DFT results

MoSn<sub>3</sub>S<sub>6</sub>Se<sub>2</sub> (C2/m) was studied in AM05 (remark: doubtful: it includes the strain energy of another functional's geometry), where its E<sub>f</sub> equals -0.3 eV atom⁻¹. Hf<sub>3</sub>Te (Pm-3n) was studied in HSE (remark: doubtful: it includes the strain energy of another functional's geometry), where its E<sub>f</sub> equals -0.2 eV atom⁻¹. Within DFT-LDA, TaTiW (Imma) (remark: doubtful: it includes the strain energy of another functional's geometry) is found to have an E<sub>f</sub> of 0.0 eV atom⁻¹. Sr<sub>5</sub>Al (R32) was studied in MACE-MPA-0 (machine-learned potential), where its E<sub>f</sub> equals 0.1 eV atom⁻¹. ZnGa<sub>2</sub>GeN<sub>4</sub> (Pmm2) was studied in PET-OMAD-S (machine-learned potential), where its E<sub>f</sub> equals -0.4 eV atom⁻¹. Within MACE-MPA-0+D3(BJ) (machine-learned potential), Cu<sub>2</sub>ZnCl<sub>4</sub> (I-42m) is found to have an E<sub>f</sub> of -0.8 eV atom⁻¹. Within PET-OMat-S (machine-learned potential), TaAu<sub>2</sub> (P6<sub>3</sub>/mmc) is found to have an E<sub>f</sub> of 0.1 eV atom⁻¹. Within r²SCAN, ScAlN<sub>2</sub> (Cmmm) is found to have an E<sub>f</sub> of -1.7 eV atom⁻¹. ZrTi<sub>2</sub>InC (P4/mmm) was studied in PET-OMat-S (machine-learned potential), where its E<sub>f</sub> equals -0.6 eV atom⁻¹. Mg2Cd2HgSe5 (Imm2) was studied in r2SCAN+rVV10, where its E<sub>f</sub> equals -0.9 eV atom⁻¹. Within HSE, CuAu<sub>2</sub>Zn (I-4m2) is found to have an E<sub>f</sub> of -0.2 eV atom⁻¹. RhNiCuAl3 (P4mm) was studied in HSE, where its E<sub>f</sub> equals -0.8 eV atom⁻¹.